First-principles data

According to r²SCAN, a neutral Ag vacancy in AgMo6S8 in R-3 (Ag-rich) has a formation energy before relaxation of 0.36 eV and a change in net magnetic moment of 0.0 μ_B. At the r²SCAN level, a neutral O vacancy in Sr3YRhO6 in R-3c (O-rich) shows a formation energy before relaxation of 5.38 eV and a change in net magnetic moment of 0.0 μ_B. According to r²SCAN+rVV10, the neutral Cu vacancy in chalcopyrite copper indium telluride (Cu-rich) has a formation energy before relaxation of 0.29 eV. According to r²SCAN, the neutral Y vacancy in Y₃GaO₆ in Cmc2₁, No. 36 (site 8b at 0.19 0.39 0.05, Y-rich) has a formation energy before relaxation of 15.70 eV and a change in net magnetic moment of 1 μ_B. At the r²SCAN level, the neutral B vacancy in Cr₅B₂P in I4/mcm, No. 140 (B-rich) shows a formation energy before relaxation of 2.26 eV and a change in net magnetic moment of -2.1 μ_B. At the r²SCAN level, the neutral S vacancy in stannite Cu₂HgGeS₄ in I4̄2m, No. 121 (S-rich) shows a formation energy before relaxation of 2.92 eV and a change in net magnetic moment of 0.0 μ_B. At the r²SCAN level, the neutral Ni vacancy in La₅Ni₂Al₃ in Cmcm, No. 63 (Ni-rich) shows a formation energy before relaxation of 1.41 eV and a change in net magnetic moment of 0.0 μ_B. According to r²SCAN, the neutral Nb vacancy in CrB-type niobium monoboride (Nb-rich) has a formation energy before relaxation of 5.16 eV and a change in net magnetic moment of 0.0 μ_B. According to r²SCAN, the neutral Si vacancy in La₅Si₃ in I4/mcm, No. 140 (site 8h at 0.39 0.89 0, Si-rich) has a formation energy before relaxation of 2.75 eV and a change in net magnetic moment of -0.5 μ_B. According to r²SCAN, the neutral Al vacancy in Co₂MnAl in Fm3̄m, No. 225 (Al-rich) (remark: ends as Co on Al's site beside a vacancy of Co) has a formation energy before relaxation of 4.99 eV and a change in net magnetic moment of 6.2 μ_B. According to r²SCAN, the neutral O vacancy in pyrite-type ruthenium dioxide (O-rich) has a formation energy before relaxation of 4.12 eV and a change in net magnetic moment of 0.1 μ_B. At the r²SCAN level, the neutral Sc vacancy in Sc₃Al in P6₃/mmc, No. 194 (Sc-rich) shows a formation energy before relaxation of 2.01 eV and a change in net magnetic moment of -2.6 μ_B. According to r²SCAN, the neutral O vacancy in Ag₂Cu(NO₃)₄ in P1̄, No. 2 (site 2i at 0.14 0.21 0.92, O-rich) has a formation energy before relaxation of 2.07 eV and a change in net magnetic moment of 0.0 μ_B. At the r²SCAN+rVV10 level, a neutral Co vacancy in C6H8CoO4 in C2/c (Co-rich) shows a formation energy before relaxation of 2.96 eV and a change in net magnetic moment of -1 μ_B. According to r²SCAN+rVV10, the neutral Se vacancy in SnSeS in P6₃mc, No. 186 (Se-rich) has a formation energy before relaxation of 2.33 eV and a change in net magnetic moment of 0.0 μ_B. According to r²SCAN, the neutral O vacancy in alpha-quartz silica in P3₂21, No. 154 (O-rich) has a formation energy before relaxation of 6.76 eV and a change in net magnetic moment of 0.0 μ_B. According to r²SCAN, the neutral Ge vacancy in NbFe₆Ge₆ in P6/mmm, No. 191 (site 2d at 1/3 2/3 0.5, Ge-rich) has a formation energy before relaxation of 1.31 eV and a change in net magnetic moment of 0.0 μ_B. According to r²SCAN, the neutral Zr vacancy in full-Heusler Co₂ZrSn (Zr-rich) (remark: ends as Co on Zr's site beside a vacancy of Co) has a formation energy before relaxation of 4.81 eV and a change in net magnetic moment of 2.3 μ_B. At the r²SCAN level, a neutral B vacancy in rhombohedral B4C in R-3m (site 18h at 0.17 0.83 0.14, B-rich) shows a formation energy before relaxation of 5.43 eV and a change in net magnetic moment of 1 μ_B. At the r²SCAN level, the neutral Al vacancy in Heusler Cu₂ZrAl (Al-rich) (remark: ends as Cu on Al's site beside a vacancy of Cu) shows a formation energy before relaxation of 3.11 eV and a change in net magnetic moment of 0.0 μ_B. At the r²SCAN+U level, the neutral O vacancy in vanadium dioxide(B) in C2/m, No. 12 (site 4i at 0.13 0 0.51, O-rich) shows a formation energy before relaxation of 4.67 eV and a change in net magnetic moment of 2 μ_B. According to r²SCAN, the neutral Cr vacancy in Ba₃Sc₂Cr₂As₂O₅ in I4/mmm, No. 139 (Cr-rich) has a formation energy before relaxation of 1.46 eV and a change in net magnetic moment of 2.6 μ_B. According to r²SCAN, the neutral N vacancy in Ca₃Ga₂N₄ in C2/c, No. 15 (site 8f at 0.16 0.08 0.57, N-rich) has a formation energy before relaxation of 3.51 eV and a change in net magnetic moment of 1 μ_B. At the r²SCAN level, the neutral Sn vacancy in Gd₂Sn₂O₇ (gadolinium stannate) in Fd3̄m, No. 227 (Sn-rich) shows a formation energy before relaxation of 13.10 eV and a change in net magnetic moment of 0.0 μ_B.